Calculated properties

When an SnS-type monolayer of GeS (at -4% biaxial strain, uniform polarization reversal at fixed lattice, s is the path length over all atoms) is calculated with r²SCAN+rVV10 (remark: not checked against measurements; the gap closes away from the polar form, so it's sensitive to the k-mesh), the ΔE(s = 0 → 0.18 Å) is 67.2 meV per 4-atom cell, the ΔE(s = 0 → 0.37 Å) is 326.7 meV per 4-atom cell, the ΔE(s = 0 → 0.56 Å) is 491.7 meV per 4-atom cell, the ΔE(s = 0 → 0.83 Å) is 314.1 meV per 4-atom cell and the ΔE(s = 0 → 1.25 Å) is 247.0 meV per 4-atom cell.